First-principles data

CdMgGe2As4 [#82], temperature: 900, bands: hse06, carriers: electrons, doping: 19 / r²SCAN's bands fitted to HSE06's (with spin-orbit coupling) / band gap of the bands used, in HSE06 with spin-orbit coupling: 1.03 eV
Si2ON2 [#36] / r²SCAN, Reuss's bound at 300 K / Reuss bulk modulus at 300 K by r2SCAN: 140.5 GPa